{"compound": "gas-phase dissociative ionization e⁻ + GaCl3(thf) → GaCl2(thf)⁺ + Cl + 2 e⁻", "system": "thf: tetrahydrofuran", "method": "ωB97M-V//ωB97X-D3(BJ)", "remark": "not checked against measurements", "thermodynamic threshold (T = 0 K) [eV]": 10.80}